[hybrid DFT (HSE06)] O10Si3Sr2Zr in P-1: theoretical bandgap = 6.09 eV
[r2SCAN+D4] BrCdI in P3m1: theoretical bandgap = 2.73 eV
[DFT (r2SCAN)] Mo3Re in Fm-3m: theoretical bandgap = 0.00 eV [experiment: Mo3Re (phase not stated): band gap 0 eV (a metal, no gap)]
[r2SCAN+rVV10] HgMoO4 in C2/c: theoretical bandgap = 2.44 eV
[hybrid DFT (HSE06)] O3W in R3c: theoretical bandgap = 3.45 eV [experiment: O3W (P21/c): band gap 2.7 eV (indirect)]
[DFT (PBEsol)] PReTa in Pnma: theoretical bandgap = 0.00 eV
[DFT (r2SCAN)] Th3C2As in P-3m1: theoretical bandgap = 0.00 eV
[hybrid DFT (HSE06)] chalcopyrite As2GeMn: theoretical bandgap = 1.65 eV
[hybrid DFT (HSE06)] CoLi2RhS4 in P-3m1: theoretical bandgap = 1.74 eV
[hybrid DFT (HSE06)] Ba2O6PoTi in Fm-3m: theoretical bandgap = 3.35 eV
[r2SCAN+rVV10] B2La3N4 in Immm: theoretical bandgap = 0.00 eV
[r2SCAN+rVV10] Y2AsO4(N3) in P-1: theoretical bandgap = 4.15 eV